Computed values

CaO in I4/mcm; mTASK; calculated excess of the least direct gap over the band gap in mTASK: 0.00 eV